Calculated properties

We ran r2SCAN on monoclinic Pt5As2 in C2/c and found that its reflectance at 450 nm is 52 %, its reflectance at 550 nm is 55 %, its reflectance at 633 nm is 56 % and its reflectance at 650 nm is 57 %.